Relaxed structures from a DFT study of an O vacancy near the interface of HfO2 on GaN(0001)

They can include metastable forms and reference structures, such as a clean host or a free molecule. Learned potentials proposed many of the starting structures, and made any amorphous part.

A reaction's end (Ga75H5Hf36N75O72, charge +1), relaxed in HSE06:
263
Lattice="11.4785 0 0 -0.4415 11.47 0 0.3635 -0.1144 23.3649" pbc="T T T"
N 6.704 0.452 0.076
N 8.9 2.641 0.067
N 5.744 3.422 0.084
N 4.865 6.413 0.132
N 10.25 7.902 0.082
N 0.986 10.294 0.096
N 0.58 1.668 0.151
N 2.551 4.02 0.184
N 10.939 4.749 0.194
N 1.83 7.072 0.195
N 6.989 8.658 0.195
N 4.151 9.37 0.205
N 3.642 1.021 0.332
N 7.989 5.666 0.284
N 9.326 10.969 0.308
Ga 0.543 8.473 0.711
Ga 8.813 9.112 0.706
Ga 8.467 0.877 0.785
Ga 10.692 2.944 0.822
Ga 7.515 3.825 0.794
Ga 4.345 4.606 0.769
Ga 1.231 5.303 0.839
Ga 9.81 6.146 0.843
Ga 5.829 10.101 0.833
Ga 2.789 10.631 0.753
Ga 5.373 1.659 0.859
Ga 2.243 2.243 0.932
Ga 3.546 7.647 0.923
Ga 6.62 6.89 0.955
Ga -0.335 11.446 0.952
N 8.465 0.791 2.747
N 4.441 4.605 2.749
N 0.507 8.427 2.711
N 8.881 9.165 2.71
N 2.731 10.698 2.748
N 5.373 1.568 2.792
N 10.668 3.026 2.792
N 7.566 3.842 2.762
N 1.346 5.349 2.793
N 9.769 6.135 2.792
N 3.577 7.65 2.84
N 5.824 10.002 2.788
N 2.267 2.282 2.855
N 6.659 6.885 2.855
N -0.374 11.453 2.854
Ga 6.709 0.299 3.42
Ga 3.612 1.002 3.414
Ga 8.895 2.561 3.414
Ga 5.793 3.357 3.405
Ga 2.69 4.089 3.42
Ga 11.072 4.827 3.421
Ga 8.014 5.616 3.437
Ga 4.888 6.365 3.448
Ga 1.79 7.138 3.41
Ga 10.22 7.927 3.386
Ga 7.133 8.696 3.408
Ga 4.058 9.45 3.406
Ga 0.979 10.176 3.414
Ga 9.313 10.941 3.397
Ga 0.497 1.775 3.468
N 6.713 0.26 5.365
N 3.616 1.009 5.363
N 0.504 1.782 5.407
N 8.907 2.549 5.377
N 5.815 3.328 5.357
N 2.714 4.086 5.377
N 11.094 4.837 5.386
N 8.019 5.614 5.386
N 4.92 6.374 5.39
N 1.82 7.135 5.372
N 10.223 7.907 5.356
N 7.142 8.669 5.366
N 4.058 9.426 5.362
N 0.962 10.182 5.372
N 9.336 10.948 5.356
Ga 11.544 -0.015 5.993
Ga 8.475 0.758 6.006
Ga 5.387 1.531 5.973
Ga 2.286 2.286 5.98
Ga 10.666 3.061 6.037
Ga 7.585 3.826 6
Ga 4.487 4.59 5.998
Ga 1.382 5.353 6.01
Ga 9.786 6.128 6.016
Ga 6.691 6.892 6.012
Ga 3.59 7.649 5.999
Ga 0.5 8.404 6.013
Ga 8.902 9.173 6.018
Ga 5.821 9.941 5.994
Ga 2.732 10.693 5.99
N 11.555 -0.007 7.949
N 5.411 1.51 7.916
N 2.3 2.278 7.927
N 4.512 4.581 7.944
N 5.825 9.925 7.946
N 2.738 10.685 7.938
N 8.491 0.742 7.963
N 10.689 3.06 8.015
N 7.608 3.816 7.954
N 1.397 5.346 7.98
N 9.79 6.119 7.984
N 6.697 6.885 7.976
N 3.596 7.638 7.963
N 0.501 8.392 7.974
N 8.911 9.172 7.979
Ga 3.644 1.008 8.521
Ga 5.838 3.289 8.542
Ga 2.747 4.059 8.534
Ga 0.962 10.189 8.547
Ga 6.72 0.227 8.575
Ga 0.553 1.76 8.585
Ga 8.909 2.521 8.587
Ga 11.11 4.863 8.636
Ga 8.021 5.606 8.598
Ga 4.924 6.369 8.59
Ga 1.837 7.133 8.601
Ga 10.212 7.898 8.647
Ga 7.147 8.673 8.625
Ga 4.067 9.419 8.583
Ga 9.37 10.943 8.631
N 3.682 1.004 10.446
N 6.746 0.204 10.524
N 5.863 3.266 10.478
N 2.79 4.039 10.474
N 4.065 9.418 10.543
N 0.97 10.189 10.482
N 0.598 1.763 10.568
N 8.92 2.499 10.565
N 8.005 5.594 10.557
N 4.902 6.361 10.561
N 1.823 7.121 10.592
N 10.209 7.894 10.616
N 7.143 8.678 10.581
N 9.401 10.947 10.601
N 11.127 4.869 10.652
Ga 5.436 1.492 11.129
Ga 2.411 2.264 11.099
Ga 10.707 3.037 11.055
Ga 7.592 3.794 11.105
Ga 4.551 4.533 11.097
Ga 1.493 5.281 11.116
Ga 6.688 6.901 11.14
Ga 0.496 8.451 11.12
Ga 2.736 10.715 11.055
Ga 11.613 -0.036 11.216
Ga 8.479 0.692 11.176
Ga 3.59 7.662 11.183
Ga 5.807 9.942 11.239
Ga 9.728 6.135 11.313
Ga 8.897 9.174 11.334
O 5.458 1.25 12.929
O 10.665 2.791 12.905
O 4.821 4.211 12.93
O 2.095 5.254 12.938
H 8.828 9.298 12.894
O 2.567 10.975 12.853
O 2.589 2.332 12.991
O 7.629 3.724 13.011
O 6.408 6.897 12.988
O 0.674 8.611 13
O 0.408 -0.002 13.088
O 8.371 0.66 13.121
O 9.292 6.252 13.099
O 3.416 7.873 13.077
O 5.725 9.909 13.118
Hf 0.736 1.834 13.898
Hf 1.559 7.025 13.881
Hf 8.939 2.486 13.967
Hf 4.008 0.774 14.098
Hf 6.409 5.102 14.073
Hf 5.151 8.029 14.185
Hf 3.357 4.306 14.303
Hf 1.304 10.159 14.344
Hf 6.943 10.998 14.543
O 4.689 6.039 14.613
O 11.458 5.993 14.687
Hf 9.433 6.18 15.026
O 6.844 8.967 15.011
O 1.961 0.773 15.138
O 1.512 3.347 15.077
O 3.194 10.421 15.148
O 10.565 1.678 15.25
O 9.374 4.087 15.189
O 4.06 2.46 15.4
O 2.419 5.872 15.431
O 5.71 0.356 15.508
O 7.449 6.185 15.539
O 1.498 8.25 15.483
O 7.866 1.875 15.638
O 6.02 4.062 15.768
O -0.095 10.162 15.8
O 8.56 10.733 15.871
Hf 0.724 4.837 16.2
O 9.702 7.94 16.157
O 4.33 8.354 16.155
Hf 10.745 0.187 16.657
Hf 5.985 2.193 16.694
Hf 7.89 8.867 16.706
Hf 2.58 2.086 16.884
Hf 4.286 10.392 16.862
Hf 9.187 3.095 16.997
Hf 3.025 7.095 16.98
O 2.405 4.163 17.23
Hf -0.019 8.556 17.152
O 6.279 10.077 17.198
O 4.585 5.78 17.311
Hf 6.592 5.4 17.435
O 0.844 1.351 17.544
O 11.154 3.777 17.546
O 0.508 6.441 17.476
O 3.515 0.408 17.694
O 7.365 3.405 17.719
O 7.102 7.386 17.912
O 1.971 8.761 17.901
O 9.812 1.431 18.038
O 4.312 2.702 18.133
O 10.661 10.18 18.165
O 6.058 0.814 18.295
Hf 10.4 5.582 18.658
O 8.23 9.581 18.698
Hf 3.663 4.615 18.839
O 4.419 9.791 18.844
O 8.225 5.558 19.028
O 2.959 6.595 19.041
O 10.219 7.588 19.013
Hf 11.506 2.374 19.199
Hf 6.412 10.521 19.203
O 5.706 4.802 19.288
O 1.9 3.231 19.478
Hf 4.346 1.016 19.642
O 10.014 3.784 19.62
H 8.158 4.784 19.609
Hf 2.835 8.876 19.715
Hf 7.968 7.558 19.803
Hf 9.691 10.51 19.927
O 11.484 0.598 20.228
O 8.381 0.191 20.42
O 6.482 8.863 20.436
O 2.451 10.704 20.383
O 5.52 2.444 20.725
O 5.766 0.016 20.752
O 1.353 7.896 20.845
O 3.775 4.685 21.003
O 9.082 8.785 21.015
O 9.852 5.986 21.068
O 4.004 7.9 21.086
O 2.85 1.547 21.158
O 7.869 3.501 21.226
Hf 5.998 4.398 21.213
O 1.164 5.225 21.195
O 6.831 6.427 21.206
O 11.215 9.862 21.158
O 11.497 2.837 21.311
Hf 10.836 7.789 21.294
Hf 7.116 1.36 21.496
Hf 2.619 6.438 21.524
Hf 1.472 -0.061 21.561
Hf 1.953 3.376 21.572
Hf 9.931 4.014 21.692
Hf 5.753 8.013 22.076
H 3.962 1.027 22.684
H 8.233 5.783 22.659
H 9.771 10.86 22.662
